Calculated properties

Within r2SCAN+rVV10//rev-vdW-DF2, the reaction Rh(EtCp)(cod)* → Rh(cod)* + (EtCp)* on Rh(211) precovered with 7.9 O per nm² (1.78 nm² cell, cod: 1,5-cyclooctadiene) (remark: the same calculation in rev-vdW-DF2 missed its lab check on clean surfaces' barriers; any barrier to entering the layer is left out; the slab's lower magnetic state isn't used) is found to have an energy of the transition state relative to the gas-phase reactant of -0.92 eV.
the elementary step HCOOH* → CHOH* + O* on Cl-covered Ru(0001) with 5.9 preadsorbed Cl atoms per nm² (1.02 nm² cell) was studied in optB88-vdW//rev-vdW-DF2 (remark: the same calculation in rev-vdW-DF2 missed its lab check on clean surfaces' barriers; any barrier to entering the layer is left out), where its energy of the transition state relative to the gas-phase reactant equals 0.18 eV.
CH3OH* dissociation to CH2OH* + H* on CH2CHCH2/Mo(321) with 2.7 CH2CHCH2 species/nm² (1.11 nm² cell) was studied in RPBE//rev-vdW-DF2 (remark: the layer rearranges into a higher form than its reference, and a lower one may exist; any barrier to entering the layer is left out), where its energy of the transition state relative to the gas-phase reactant equals 1.13 eV.